Relaxed structures from a DFT study of O on S's site in Ge4SeS3 (P-1)

They can include metastable forms and reference structures, such as a clean host or a free molecule. Learned potentials proposed many of the starting structures, and made any amorphous part.

A periodic cell (Ge32OS23Se8, charge -2), relaxed in r2SCAN+rVV10:
64
Lattice="2.3529 -11.3034 -0.0003 -11.5463 -0.0593 -0.0006 -3.515 2.8268 -10.6645" pbc="T T T"
Ge -1.115 -7.409 -9.468
Ge -6.82 -7.477 -9.427
Ge -10.243 -4.651 -9.419
Ge -8.04 -1.799 -9.39
Ge -2.284 -1.771 -9.439
Ge -11.486 0.973 -9.372
Ge -5.726 1.017 -9.443
Ge -4.455 -4.675 -9.306
S -9.206 -7.904 -9.075
S -3.481 -7.835 -9.068
S -12.641 -5.046 -9.087
S -10.411 -2.233 -9.059
S -4.649 -2.247 -9.097
S -13.888 0.585 -9.06
S -8.11 0.627 -9.062
S -6.841 -5.066 -9.035
Se -0.578 -7.773 -6.971
S -9.731 -5.079 -7.033
S -3.936 -5.046 -6.965
S -10.948 0.586 -7
S -5.18 0.599 -7.001
Se -6.329 -7.838 -6.901
Se -7.529 -2.195 -6.907
Se -1.769 -2.134 -6.936
Ge -9.611 -7.474 -6.705
Ge -3.81 -7.468 -6.677
Ge -7.361 -4.72 -6.673
Ge -1.559 -4.658 -6.694
Ge -10.815 -1.808 -6.689
Ge -5.017 -1.781 -6.701
Ge -8.563 0.943 -6.692
Ge -2.829 0.995 -6.677
Ge -11.098 -3.968 -3.964
Ge -5.357 -3.902 -3.955
Ge -9.914 -9.522 -3.873
Ge -4.229 -9.533 -3.909
Ge -8.965 -1.159 -3.911
Ge -3.295 -0.906 -3.906
S -1.798 -9.187 -3.827
Ge -7.5 -6.791 -3.829
Ge -1.859 -6.737 -3.753
Se -10.81 -6.459 -3.768
Se -6.446 -0.802 -3.8
S -3.057 -3.31 -3.684
Se -12.261 -0.752 -3.717
S -7.512 -9.198 -3.583
Se -4.954 -6.363 -3.559
S -8.755 -3.549 -3.638
O -1.975 -7.005 -1.882
S -4.55 -9.351 -1.563
S 1.055 -9.096 -1.564
S -0.152 -3.611 -1.633
S -5.835 -3.507 -1.588
S -9.353 -0.777 -1.561
S -3.659 -0.498 -1.596
S -8.007 -6.364 -1.511
Ge -1.518 -9.152 -1.435
Ge -2.623 -3.678 -1.383
Ge -10.41 -6.761 -1.269
Ge -8.177 -3.942 -1.277
Ge -0.229 -1.233 -1.271
Ge -5.968 -0.972 -1.298
Ge -6.882 -9.651 -1.245
Ge -3.59 -6.16 -1.242

A periodic cell (Ge32OS23Se8, charge -1, atomic moments summing to 0.5 μB), relaxed in r2SCAN+rVV10 with forces of up to 0.19 eV/Å left:
64
Lattice="2.3529 -11.3034 -0.0003 -11.5463 -0.0593 -0.0006 -3.515 2.8268 -10.6645" pbc="T T T"
Ge -6.846 -7.443 -9.451
Ge -1.105 -7.404 -9.447
Ge -10.262 -4.614 -9.385
Ge -8.062 -1.76 -9.381
Ge -2.266 -1.767 -9.431
Ge -11.481 1.008 -9.374
Ge -5.766 1.053 -9.441
Ge -4.457 -4.672 -9.308
S -9.226 -7.866 -9.086
S -3.473 -7.835 -9.066
S -12.654 -5.034 -9.079
S -6.854 -5.027 -9.061
S -4.631 -2.256 -9.094
S -13.879 0.598 -9.083
S -10.433 -2.195 -9.04
S -8.137 0.651 -9.036
S -5.177 0.597 -7.065
Se -0.577 -7.774 -6.953
S -9.754 -5.041 -7.019
S -3.942 -5.044 -6.966
S -10.98 0.629 -6.994
Se -6.35 -7.794 -6.919
Se -7.537 -2.157 -6.906
Se -1.778 -2.122 -6.923
Ge -3.831 -7.463 -6.664
Ge -9.611 -7.444 -6.712
Ge -7.385 -4.676 -6.69
Ge -1.565 -4.649 -6.696
Ge -10.832 -1.768 -6.672
Ge -5.018 -1.782 -6.723
Ge -8.606 0.997 -6.661
Ge -2.818 0.992 -6.72
Ge -5.322 -3.916 -3.98
Ge -4.165 -9.568 -3.931
Ge -9.903 -9.498 -3.905
Ge -7.555 -6.773 -3.873
Ge -11.164 -3.904 -3.92
Ge -8.937 -1.125 -3.902
Ge -3.196 -1.016 -3.883
S -1.722 -9.314 -3.818
Ge -1.869 -6.869 -3.824
Se -6.412 -0.799 -3.758
Se -10.888 -6.41 -3.73
S -2.986 -3.448 -3.657
Se -12.2 -0.728 -3.712
S -7.509 -9.172 -3.604
Se -5.026 -6.386 -3.646
S -8.801 -3.516 -3.616
O -2.077 -7.085 -1.93
S -4.535 -9.244 -1.576
S 1.096 -9.082 -1.572
S -5.824 -3.542 -1.602
S -0.163 -3.503 -1.565
S -3.558 -0.636 -1.554
S -8.038 -6.342 -1.535
S -9.299 -0.709 -1.544
Ge -1.415 -9.262 -1.427
Ge -6.886 -9.573 -1.252
Ge -3.754 -6.505 -1.294
Ge -8.187 -3.931 -1.272
Ge -2.595 -3.811 -1.339
Ge -5.89 -1.087 -1.267
Ge -10.427 -6.746 -1.247
Ge -0.146 -1.089 -1.236

A periodic cell (Ge32OS23Se8, charge +1, atomic moments summing to 0.5 μB), relaxed in r2SCAN+rVV10 with forces of up to 0.13 eV/Å left:
64
Lattice="2.3529 -11.3034 -0.0003 -11.5463 -0.0593 -0.0006 -3.515 2.8268 -10.6645" pbc="T T T"
Ge -1.131 -7.321 -9.599
Ge -6.894 -7.376 -9.435
Ge -10.275 -4.59 -9.387
Ge -8.05 -1.771 -9.403
Ge -2.277 -1.765 -9.429
Ge -11.449 1.014 -9.356
Ge -5.733 0.967 -9.445
Ge -4.53 -4.585 -9.331
S -3.486 -7.828 -9.173
S -9.253 -7.853 -9.061
S -12.685 -5.001 -9.096
S -6.91 -4.974 -9.064
S -10.438 -2.186 -9.056
S -4.654 -2.187 -9.074
S -13.854 0.593 -9.085
S -8.109 0.65 -9.067
Se -0.539 -7.813 -6.964
S -9.779 -5.025 -7.027
S -4.002 -4.998 -7.006
S -10.946 0.629 -6.988
S -5.168 0.656 -7.044
Se -6.37 -7.767 -6.947
Se -7.556 -2.107 -6.896
Se -1.771 -2.111 -6.898
Ge -3.898 -7.394 -6.759
Ge -9.552 -7.412 -6.692
Ge -7.418 -4.626 -6.675
Ge -1.637 -4.61 -6.75
Ge -10.787 -1.776 -6.687
Ge -5.05 -1.737 -6.692
Ge -2.796 0.932 -6.735
Ge -8.564 0.996 -6.696
Ge -1.613 -6.822 -4.78
Ge -5.335 -3.824 -3.964
Ge -9.955 -9.558 -3.879
Ge -7.643 -6.735 -3.948
Ge -11.117 -3.853 -3.948
Ge -8.853 -1.064 -3.922
Ge -3.082 -1.013 -3.896
Ge -4.321 -9.449 -3.846
Se -10.894 -6.388 -3.801
Se -5.097 -6.347 -3.75
S -2.976 -3.415 -3.652
Se -12.097 -0.77 -3.704
Se -6.302 -0.67 -3.711
S -7.592 -9.149 -3.626
S -8.752 -3.464 -3.637
S -2.021 -8.685 -3.161
O -2.33 -7.364 -2.196
S -8.13 -6.313 -1.594
S -5.828 -3.525 -1.592
S -0.081 -3.512 -1.573
S -4.735 -9.166 -1.518
S 1.198 -9.151 -1.478
S -3.426 -0.764 -1.499
S -9.252 -0.66 -1.548
Ge -4.016 -6.748 -1.444
Ge -7.082 -9.543 -1.261
Ge 1.029 -6.699 -1.267
Ge -2.468 -3.978 -1.341
Ge -8.218 -3.898 -1.292
Ge -11.609 -1.177 -1.227
Ge -5.855 -1.115 -1.23
Ge -1.092 -9.756 -0.836

A periodic cell (Ge32OS23Se8, charge -1, atomic moments summing to 0.5 μB), relaxed in r2SCAN+rVV10 with forces of up to 0.23 eV/Å left:
64
Lattice="2.3529 -11.3034 -0.0003 -11.5463 -0.0593 -0.0006 -3.515 2.8268 -10.6645" pbc="T T T"
Ge -8.028 -1.771 -9.46
Ge -2.255 -1.77 -9.472
Ge -6.849 -7.45 -9.444
Ge -1.068 -7.423 -9.416
Ge -10.289 -4.652 -9.368
Ge -4.536 -4.603 -9.423
Ge -11.451 1.012 -9.383
Ge -5.691 1.043 -9.401
S -9.232 -7.873 -9.092
S -3.44 -7.842 -9.114
S -12.676 -5.065 -9.057
S -6.927 -5.027 -9.1
S -10.399 -2.224 -9.096
S -4.628 -2.181 -9.115
S -13.843 0.591 -9.112
S -8.076 0.64 -9.095
S -9.756 -5.055 -7.009
S -4.009 -4.998 -7.044
Se -7.522 -2.155 -6.969
Se -1.753 -2.143 -6.967
S -10.942 0.617 -7.015
S -5.156 0.641 -7.046
Se -6.337 -7.796 -6.941
Se -0.564 -7.817 -6.909
Ge -9.603 -7.463 -6.704
Ge -3.818 -7.404 -6.738
Ge -7.378 -4.681 -6.727
Ge -1.642 -4.665 -6.691
Ge -10.793 -1.788 -6.723
Ge -5.014 -1.757 -6.736
Ge -8.549 0.99 -6.682
Ge -2.766 0.965 -6.735
Ge -4.338 -9.433 -4.082
Ge -7.731 -6.73 -3.97
Ge -11.121 -3.958 -3.985
Ge -5.329 -3.834 -4.008
Ge -8.848 -1.079 -3.987
Ge -3.101 -1.077 -3.986
Ge -9.963 -9.53 -3.935
Ge -1.951 -7.375 -3.832
Se -5.209 -6.342 -3.751
Se -12.12 -0.781 -3.775
Se -6.351 -0.643 -3.799
S -7.579 -9.145 -3.699
Se -10.972 -6.466 -3.744
S -8.741 -3.508 -3.697
S -2.949 -3.503 -3.73
O -1.518 -9.047 -3.17
S -4.661 -9.146 -1.705
S 1.236 -9.156 -1.562
S -8.069 -6.317 -1.599
S -2.358 -6.342 -1.573
S -5.807 -3.472 -1.643
S -0.039 -3.52 -1.623
S -9.259 -0.672 -1.619
S -3.474 -0.653 -1.639
Ge -1.232 -9.464 -1.389
Ge -8.196 -3.895 -1.355
Ge -2.442 -3.924 -1.373
Ge -7.051 -9.549 -1.348
Ge -10.443 -6.803 -1.286
Ge -4.715 -6.743 -1.258
Ge -11.633 -1.145 -1.294
Ge -5.833 -1.046 -1.308

A periodic cell (Ge32OS23Se8, charge -2), relaxed in r2SCAN+rVV10 with forces of up to 0.11 eV/Å left:
64
Lattice="2.3529 -11.3034 -0.0003 -11.5463 -0.0593 -0.0006 -3.515 2.8268 -10.6645" pbc="T T T"
Ge -6.896 -7.383 -9.623
Ge -12.613 -7.468 -9.516
Ge -4.552 -4.609 -9.486
Ge -2.258 -1.731 -9.51
Ge -11.504 0.979 -9.459
Ge -10.288 -4.654 -9.383
Ge -8.002 -1.793 -9.42
Ge -5.617 0.989 -9.299
S -13.845 0.572 -9.232
S -9.266 -7.891 -9.114
S -3.395 -7.89 -9.069
S -12.69 -5.063 -9.107
S -6.917 -4.995 -9.093
S -10.383 -2.244 -9.089
S -4.638 -2.164 -9.096
S -8.058 0.622 -9.07
Se -0.468 -7.766 -7.057
S -4 -5.036 -7.055
S -10.952 0.597 -7.065
Se -6.336 -7.819 -7.034
S -9.719 -5.059 -7.036
Se -1.76 -2.121 -6.985
Se -7.501 -2.174 -6.921
S -5.255 0.657 -6.944
Ge -9.519 -7.479 -6.754
Ge -3.876 -7.413 -6.749
Ge -7.35 -4.695 -6.707
Ge -1.638 -4.645 -6.732
Ge -10.809 -1.784 -6.726
Ge -4.993 -1.725 -6.719
Ge -8.57 0.965 -6.718
Ge -2.967 1.171 -6.079
O -1.307 -9.183 -4.585
Ge -1.897 -7.375 -4.649
Ge -9.89 -9.643 -4.022
Ge -7.7 -6.784 -3.977
Ge -11.075 -3.935 -4.037
Ge -5.297 -3.903 -3.987
Se -10.962 -6.448 -3.903
Ge -8.789 -1.015 -3.932
Ge -3.003 -1.137 -3.834
Se -5.195 -6.42 -3.718
S -8.678 -3.462 -3.697
S -2.911 -3.549 -3.679
Se -6.221 -0.532 -3.742
S -7.528 -9.187 -3.636
Se -12.045 -0.829 -3.642
Ge -3.067 -9.408 -3.27
S 0.923 -9.168 -1.755
S -8.158 -6.35 -1.637
S -2.336 -6.435 -1.626
S 0.041 -3.643 -1.64
S -5.808 -3.542 -1.631
S -9.158 -0.689 -1.553
S -3.445 -0.781 -1.469
Ge 0.919 -6.746 -1.439
Ge -8.213 -3.942 -1.36
Ge -7.079 -9.56 -1.264
S -4.741 -9.11 -1.343
Ge -2.367 -4.084 -1.31
Ge -5.841 -1.146 -1.281
Ge -1.441 -9.704 -1.226
Ge -4.673 -6.709 -1.189
Ge -11.468 -1.316 -1.036

A periodic cell (Ge32OS23Se8, charge -1, atomic moments summing to 0.5 μB), relaxed in r2SCAN+rVV10 with forces of up to 0.13 eV/Å left:
64
Lattice="2.3529 -11.3034 -0.0003 -11.5463 -0.0593 -0.0006 -3.515 2.8268 -10.6645" pbc="T T T"
Ge -6.883 -7.396 -9.492
Ge -1.061 -7.418 -9.4
Ge -4.524 -4.606 -9.355
Ge -8.039 -1.772 -9.424
Ge -2.261 -1.787 -9.417
Ge -11.454 1.015 -9.385
Ge -5.697 1.043 -9.381
Ge -10.296 -4.658 -9.343
S -9.255 -7.87 -9.089
S -3.44 -7.843 -9.093
S -6.926 -4.984 -9.07
S -10.411 -2.23 -9.073
S -4.635 -2.189 -9.066
S -13.846 0.582 -9.096
S -8.088 0.646 -9.055
S -12.683 -5.067 -9.045
Se -6.37 -7.783 -6.972
S -9.77 -5.059 -6.983
S -4.006 -5.004 -6.998
S -10.931 0.615 -7.015
S -5.145 0.635 -7.02
Se -0.59 -7.81 -6.896
Se -7.537 -2.142 -6.927
Se -1.759 -2.124 -6.919
Ge -9.62 -7.462 -6.695
Ge -3.864 -7.415 -6.728
Ge -7.392 -4.674 -6.693
Ge -1.64 -4.656 -6.651
Ge -10.791 -1.788 -6.702
Ge -5.026 -1.758 -6.686
Ge -8.556 1.004 -6.688
Ge -2.764 0.968 -6.729
Ge -7.746 -6.778 -3.966
Ge -2.108 -6.544 -3.975
Ge -11.143 -3.951 -3.967
Ge -5.417 -3.795 -3.951
Ge -8.787 -1.09 -3.979
Ge -9.908 -9.559 -3.942
Ge -3.289 -9.231 -3.872
Ge -3.144 -1.009 -3.881
Se -6.293 -0.694 -3.756
S -7.518 -9.173 -3.689
Se -11.087 -6.474 -3.747
Se -5.262 -6.353 -3.738
S -8.752 -3.523 -3.681
S -3.026 -3.437 -3.686
Se -12.118 -0.787 -3.74
O -1.611 -9.527 -3.173
S 1.208 -9.18 -1.589
S -4.519 -9.101 -1.638
S -8.16 -6.346 -1.603
S -2.391 -6.239 -1.619
S -5.867 -3.534 -1.58
S -0.081 -3.503 -1.609
S -9.207 -0.694 -1.607
S -3.448 -0.787 -1.499
Ge -6.908 -9.569 -1.359
Ge -1.243 -9.623 -1.363
Ge 1.029 -6.783 -1.269
Ge -4.731 -6.729 -1.253
Ge -8.266 -3.925 -1.336
Ge -2.503 -3.817 -1.33
Ge -11.601 -1.136 -1.272
Ge -5.869 -1.102 -1.295

A periodic cell (Ge72OS53Se18), relaxed in r2SCAN+rVV10:
144
Lattice="6.8548 8.5378 -10.6638 6.9353 8.5062 10.6651 10.3842 -8.4173 -10.6642" pbc="T T T"
Ge 14.556 1.173 -17.397
Ge 13.073 4.741 -14.627
Ge 18.821 4.726 -14.631
Ge 14.583 -0.813 -14.504
Ge 16.474 1.526 -14.494
Se 13.221 2.224 -14.375
S 15.45 5.081 -14.334
S 21.205 5.111 -14.337
O 16.439 -0.388 -13.896
S 11.499 -3.413 -12.258
S 10.296 2.236 -12.255
S 12.58 5.064 -12.261
S 18.357 5.063 -12.264
S 13.766 -0.578 -12.218
S 16.065 2.262 -12.205
Ge 11.373 -0.996 -11.982
Ge 10.189 4.661 -11.977
Ge 15.971 4.688 -11.978
Ge 13.69 1.836 -11.875
Ge 12.526 7.483 -11.924
Ge 18.309 7.488 -11.918
Ge 10.499 -7.347 -9.411
Ge 12.816 -4.525 -9.355
Ge 9.31 -1.692 -9.422
Ge 15.08 -1.651 -9.422
Ge 11.642 1.128 -9.359
Ge 17.41 1.164 -9.362
Ge 8.136 3.955 -9.439
Ge 13.913 3.995 -9.418
Ge 19.686 4.024 -9.418
Ge 10.479 6.786 -9.378
Ge 16.244 6.82 -9.367
Ge 22.02 6.841 -9.364
S 10.428 -4.934 -9.057
S 12.704 -2.102 -9.077
S 9.253 0.724 -9.073
S 15.02 0.766 -9.062
S 11.536 3.553 -9.083
S 17.31 3.591 -9.078
S 8.089 6.375 -9.106
S 13.857 6.414 -9.075
S 19.633 6.443 -9.072
S 10.354 9.208 -9.083
S 16.134 9.245 -9.095
S 21.916 9.263 -9.097
S 7.549 -4.96 -7.021
S 6.378 0.689 -7.016
S 12.157 0.707 -7.001
S 5.237 6.335 -7.007
S 10.986 6.365 -7.015
S 16.774 6.403 -7.007
Se 9.787 -2.1 -6.936
Se 8.617 3.573 -6.946
Se 14.393 3.605 -6.931
Se 7.441 9.191 -6.919
Se 13.208 9.258 -6.943
Se 18.98 9.292 -6.947
Ge 9.919 -4.623 -6.694
Ge 6.52 -1.714 -6.727
Ge 12.298 -1.7 -6.714
Ge 8.749 1.044 -6.708
Ge 14.529 1.074 -6.697
Ge 5.358 3.93 -6.717
Ge 11.128 3.96 -6.721
Ge 16.906 3.996 -6.715
Ge 7.613 6.666 -6.742
Ge 13.357 6.733 -6.71
Ge 19.143 6.767 -6.709
Ge 9.952 9.605 -6.713
Ge 15.718 9.652 -6.731
Ge 8.464 -1.049 -3.969
Ge 14.227 -1.017 -3.964
Ge 5.042 1.877 -3.97
Ge 10.832 1.872 -3.975
Ge 16.608 1.922 -3.971
Ge 7.31 4.633 -3.985
Ge 13.072 4.643 -3.964
Ge 18.862 4.725 -3.961
Ge 9.64 7.512 -3.995
Ge 15.441 7.565 -3.981
Ge 11.858 10.302 -3.961
Ge 17.656 10.338 -3.953
Ge 14.239 13.219 -3.973
Se 5.194 -0.654 -3.744
Se 10.973 -0.66 -3.74
S 7.417 2.239 -3.677
S 13.203 2.238 -3.669
S 18.982 2.303 -3.673
Se 4.074 5.035 -3.732
Se 9.823 4.989 -3.745
Se 15.586 5.037 -3.744
S 11.999 7.893 -3.679
S 17.815 7.932 -3.674
Se 8.582 10.598 -3.719
Se 14.373 10.689 -3.747
S 16.611 13.585 -3.671
S 2.278 -0.645 -1.6
S 8.048 -0.62 -1.603
S 13.828 -0.609 -1.594
S 4.566 2.176 -1.602
S 10.342 2.183 -1.605
S 16.118 2.228 -1.601
S 12.659 5.047 -1.597
S 6.856 5.099 -1.642
S 9.087 7.844 -1.648
S 14.926 7.884 -1.615
S 11.472 10.693 -1.592
S 13.741 13.53 -1.608
Ge 6.662 7.539 -1.398
Ge 2.174 1.781 -1.319
Ge 7.951 1.803 -1.319
Ge 13.73 1.816 -1.31
Ge 4.508 4.596 -1.259
Ge 10.281 4.604 -1.254
Ge 16.055 4.644 -1.254
Ge 12.539 7.468 -1.322
Ge 14.856 10.301 -1.262
Ge 11.352 13.118 -1.317
Ge 13.693 15.949 -1.254
Ge 9.098 10.247 -1.249
Ge 5.874 1.116 1.233
Ge 11.653 1.144 1.227
Ge 10.455 6.801 1.232
Ge 8.193 3.946 1.287
Ge 13.973 3.962 1.288
Ge 12.797 9.611 1.289
S 5.809 3.536 1.583
S 11.584 3.561 1.574
S 8.083 6.365 1.576
S 13.868 6.385 1.571
S 10.404 9.215 1.582
S 12.695 12.033 1.578
S 8.723 3.517 3.642
S 2.952 3.472 3.666
Se 5.176 6.371 3.733
Se 10.948 6.402 3.717
S 7.545 9.163 3.664
Se 9.783 12.053 3.733
Ge 11.092 3.877 3.945
Ge 7.688 6.757 3.947
Ge 5.325 3.845 3.958
Ge 9.915 9.525 3.956
Ge 9.62 7.452 6.702
Se 6.357 7.804 6.925

A periodic cell (Ge72OS53Se18, charge -2), relaxed in r2SCAN+rVV10:
144
Lattice="6.8548 8.5378 -10.6638 6.9353 8.5062 10.6651 10.3842 -8.4173 -10.6642" pbc="T T T"
Se 17.766 0.812 -17.573
Ge 14.532 1.182 -17.404
Ge 15.348 -0.38 -14.693
Ge 16.272 2.118 -14.629
Ge 18.734 4.672 -14.618
Ge 12.976 4.836 -14.604
Se 18.874 2.167 -14.381
Se 13.187 2.305 -14.387
S 21.138 5.125 -14.33
S 15.323 5.258 -14.297
S 13.941 -0.475 -12.432
S 11.554 -3.408 -12.295
S 10.276 2.231 -12.261
S 15.995 2.44 -12.284
S 18.268 5.115 -12.259
S 12.51 5.092 -12.23
Ge 11.58 -0.965 -12.068
Ge 10.139 4.651 -11.959
Ge 13.687 1.836 -11.897
Ge 15.861 4.826 -11.94
Ge 12.435 7.534 -11.923
Ge 18.242 7.527 -11.936
Ge 15.051 -1.635 -9.468
Ge 10.462 -7.319 -9.423
Ge 12.777 -4.512 -9.391
Ge 9.31 -1.674 -9.399
Ge 11.626 1.15 -9.373
Ge 17.393 1.186 -9.379
Ge 8.114 3.966 -9.41
Ge 13.877 4.033 -9.425
Ge 19.642 4.041 -9.442
Ge 10.447 6.809 -9.363
Ge 21.979 6.854 -9.405
Ge 16.218 6.845 -9.346
S 10.4 -4.922 -9.1
S 12.676 -2.082 -9.095
S 9.235 0.746 -9.072
S 15.003 0.786 -9.089
S 11.503 3.574 -9.071
S 17.271 3.609 -9.077
S 8.059 6.392 -9.089
S 13.83 6.447 -9.054
S 19.599 6.452 -9.08
S 10.311 9.219 -9.051
S 16.097 9.268 -9.055
S 21.867 9.277 -9.109
S 7.541 -4.94 -6.996
Se 15.533 -2.025 -6.952
S 6.371 0.695 -6.997
S 12.144 0.725 -7.004
S 5.199 6.339 -7.05
S 10.961 6.383 -7
S 16.762 6.406 -6.982
Se 9.766 -2.058 -6.911
Se 8.582 3.596 -6.923
Se 14.362 3.618 -6.933
Se 20.135 3.646 -6.943
Se 13.181 9.278 -6.92
Se 18.967 9.299 -6.944
Ge 6.517 -1.701 -6.699
Ge 12.274 -1.68 -6.721
Ge 8.742 1.06 -6.696
Ge 14.514 1.084 -6.719
Ge 5.322 3.951 -6.693
Ge 11.09 3.981 -6.702
Ge 16.879 4.004 -6.699
Ge 7.565 6.689 -6.728
Ge 13.333 6.751 -6.687
Ge 19.145 6.764 -6.687
Ge 9.89 9.645 -6.672
Ge 15.69 9.676 -6.689
Ge 9.911 -4.621 -6.628
Ge 14.16 -1.016 -3.969
Ge 16.581 1.922 -3.967
Ge 13.045 4.676 -3.953
Ge 18.975 4.655 -3.987
Ge 15.45 7.578 -3.972
Ge 11.823 10.31 -3.958
Ge 17.645 10.346 -3.97
Ge 14.191 13.224 -3.957
Ge 8.335 -0.908 -3.917
Ge 10.765 1.924 -3.944
Ge 4.953 1.982 -3.932
Ge 9.596 7.57 -3.916
Ge 7.148 4.801 -3.846
Se 5.132 -0.638 -3.727
Se 10.885 -0.604 -3.737
Se 16.674 -0.616 -3.741
S 18.952 2.227 -3.662
S 7.324 2.311 -3.659
S 13.153 2.268 -3.661
Se 4.103 4.919 -3.742
Se 9.737 5.044 -3.73
Se 15.566 5.049 -3.739
S 12.004 7.915 -3.688
S 17.828 7.945 -3.711
Se 14.336 10.701 -3.735
S 16.562 13.575 -3.653
O 6.531 7.29 -3.308
S 2.222 -0.683 -1.579
S 13.771 -0.578 -1.606
S 7.962 -0.533 -1.562
S 10.257 2.243 -1.587
S 16.083 2.244 -1.604
S 12.635 5.084 -1.595
S 9.22 7.833 -1.553
S 14.931 7.893 -1.608
S 11.429 10.72 -1.594
S 13.682 13.536 -1.59
S 4.509 2.116 -1.542
S 6.88 4.93 -1.455
Ge 6.743 7.399 -1.472
Ge 2.127 1.745 -1.302
Ge 7.829 1.897 -1.329
Ge 13.688 1.852 -1.312
Ge 4.458 4.573 -1.296
Ge 10.235 4.66 -1.273
Ge 16.105 4.678 -1.254
Ge 12.524 7.506 -1.338
Ge 9.058 10.223 -1.252
Ge 14.845 10.293 -1.255
Ge 11.291 13.135 -1.322
Ge 13.632 15.948 -1.253
Ge 11.615 1.163 1.237
Ge 10.445 6.808 1.243
Ge 5.833 1.137 1.252
Ge 8.171 3.957 1.3
Ge 13.986 3.983 1.318
Ge 12.789 9.618 1.308
S 5.782 3.548 1.617
S 11.587 3.575 1.594
S 8.07 6.383 1.6
S 13.864 6.403 1.593
S 10.399 9.221 1.6
S 12.672 12.033 1.597
S 2.906 3.499 3.658
S 8.705 3.536 3.673
Se 10.94 6.419 3.738
S 7.525 9.18 3.66
Ge 5.278 3.867 3.975
Ge 11.08 3.89 3.962
Ge 7.656 6.778 3.962
Ge 9.896 9.535 3.968
Ge 9.584 7.447 6.714

A periodic cell (Ge72OS53Se18, charge -1, atomic moments summing to 0.5 μB), relaxed in r2SCAN+rVV10:
144
Lattice="6.8548 8.5378 -10.6638 6.9353 8.5062 10.6651 10.3842 -8.4173 -10.6642" pbc="T T T"
Ge 14.559 1.192 -17.411
Ge 16.313 2.011 -14.646
Ge 18.813 4.723 -14.628
Ge 13.04 4.785 -14.618
Ge 15.147 -0.634 -14.549
Se 18.891 2.2 -14.406
Se 13.209 2.261 -14.388
S 21.196 5.123 -14.331
S 15.41 5.158 -14.326
S 11.556 -3.406 -12.27
S 13.901 -0.513 -12.316
S 10.301 2.235 -12.263
S 16.041 2.338 -12.289
S 18.335 5.094 -12.263
S 12.567 5.077 -12.249
Ge 11.521 -0.976 -12.029
Ge 10.183 4.657 -11.97
Ge 15.94 4.747 -11.963
Ge 13.701 1.839 -11.893
Ge 12.503 7.503 -11.921
Ge 18.296 7.513 -11.922
Ge 15.091 -1.648 -9.459
Ge 10.502 -7.338 -9.405
Ge 12.823 -4.515 -9.368
Ge 9.336 -1.676 -9.419
Ge 11.654 1.142 -9.366
Ge 17.429 1.159 -9.369
Ge 8.137 3.962 -9.415
Ge 13.915 4.008 -9.418
Ge 19.684 4.027 -9.43
Ge 10.479 6.796 -9.362
Ge 16.25 6.823 -9.356
Ge 22.023 6.846 -9.371
S 10.438 -4.929 -9.066
S 12.715 -2.09 -9.09
S 9.263 0.74 -9.071
S 15.037 0.771 -9.082
S 11.539 3.565 -9.077
S 17.311 3.589 -9.087
S 8.092 6.385 -9.081
S 13.863 6.425 -9.061
S 19.638 6.447 -9.076
S 10.351 9.212 -9.064
S 16.134 9.245 -9.081
S 21.909 9.272 -9.104
S 7.557 -4.938 -7.024
S 6.399 0.696 -7.01
S 12.177 0.715 -7.005
S 5.237 6.343 -7.012
S 10.997 6.374 -7.004
S 16.791 6.397 -6.999
Se 18.992 9.294 -6.959
Se 9.798 -2.07 -6.928
Se 8.62 3.586 -6.93
Se 14.402 3.607 -6.932
Se 7.434 9.213 -6.908
Se 13.22 9.262 -6.934
Ge 9.925 -4.603 -6.678
Ge 6.541 -1.704 -6.719
Ge 12.312 -1.69 -6.723
Ge 8.766 1.058 -6.698
Ge 14.548 1.076 -6.714
Ge 5.352 3.944 -6.689
Ge 11.13 3.97 -6.71
Ge 16.917 3.99 -6.716
Ge 7.61 6.684 -6.716
Ge 13.369 6.739 -6.695
Ge 19.163 6.761 -6.7
Ge 9.944 9.627 -6.689
Ge 15.73 9.654 -6.714
Ge 14.214 -1.009 -3.962
Ge 10.82 1.902 -3.955
Ge 16.619 1.925 -3.966
Ge 18.963 4.704 -3.967
Ge 15.478 7.565 -3.979
Ge 11.856 10.299 -3.962
Ge 17.658 10.334 -3.966
Ge 14.228 13.219 -3.961
Ge 8.417 -0.98 -3.936
Ge 5.022 1.908 -3.947
Ge 13.079 4.662 -3.949
Ge 9.635 7.543 -3.934
Ge 7.238 4.7 -3.845
Se 5.177 -0.658 -3.735
Se 10.945 -0.627 -3.733
Se 16.726 -0.615 -3.731
S 7.395 2.254 -3.666
S 13.199 2.255 -3.662
S 18.99 2.268 -3.666
Se 4.12 4.994 -3.742
Se 9.797 5.019 -3.729
Se 15.6 5.039 -3.742
S 12.028 7.901 -3.681
S 17.851 7.934 -3.697
Se 14.365 10.692 -3.741
S 16.602 13.576 -3.662
O 6.424 7.371 -3.198
S 2.267 -0.665 -1.585
S 8.028 -0.6 -1.578
S 13.818 -0.59 -1.596
S 4.546 2.135 -1.572
S 10.316 2.22 -1.594
S 16.123 2.24 -1.6
S 12.674 5.068 -1.588
S 9.21 7.832 -1.58
S 14.961 7.885 -1.616
S 11.435 10.709 -1.602
S 13.73 13.53 -1.594
S 6.929 4.892 -1.464
Ge 6.769 7.361 -1.375
Ge 2.16 1.764 -1.31
Ge 7.909 1.835 -1.321
Ge 13.731 1.839 -1.31
Ge 4.512 4.566 -1.282
Ge 10.283 4.639 -1.26
Ge 16.107 4.669 -1.26
Ge 12.56 7.491 -1.328
Ge 9.062 10.229 -1.265
Ge 14.872 10.29 -1.259
Ge 11.336 13.125 -1.318
Ge 13.682 15.946 -1.248
Ge 5.869 1.124 1.244
Ge 11.647 1.157 1.224
Ge 10.48 6.804 1.24
Ge 8.2 3.936 1.298
Ge 13.991 3.982 1.287
Ge 12.803 9.621 1.298
S 5.812 3.533 1.616
S 11.602 3.572 1.583
S 8.111 6.361 1.596
S 13.891 6.402 1.576
S 10.416 9.221 1.597
S 12.696 12.038 1.596
S 2.949 3.489 3.665
S 8.738 3.517 3.663
Se 5.186 6.38 3.721
Se 10.968 6.405 3.729
S 7.559 9.166 3.666
Se 9.781 12.055 3.727
Ge 5.322 3.858 3.978
Ge 11.108 3.878 3.955
Ge 7.693 6.762 3.959
Ge 9.928 9.527 3.969
Ge 9.615 7.447 6.713
